First-principles data

compound	system	theory	remark	activation barrier relative to the adsorbed reactant [eV]
reaction Ru(PhEt)(chd)* → Ru(chd)* + PhEt* on Ru(0001) precovered with 7.5 O per nm²	1.59 nm² cell, PhEt: ethylbenzene, chd: 1,3-cyclohexadiene	RPBE//rev-vdW-DF2	the reactant is unbound in this method, so this means little	0.39
dissociation of adsorbed H2 into 2 H adatoms on Rh(211) at an acetylacetonate coverage of 2.2 nm⁻²	1.78 nm² cell, acac: acetylacetonate	optB88-vdW//rev-vdW-DF2	the same calculation in rev-vdW-DF2 missed its lab check on clean surfaces' barriers; it may split as it lands	0.04